DFT results

Ga6BN2As5 in Cm was studied in HSE06, where its computed direct gap Eg,dir equals 0.960 eV.
Pu2Pt2Pb intermetallic in P4/mbm was studied in r2SCAN, where its DOS within ~0.2 eV of EF equals 0.933 states/eV per atom, its DOS spin polarization near EF equals 58.31 % and its largest single-site spin moment (m_max) equals 4.802 Bohr magnetons.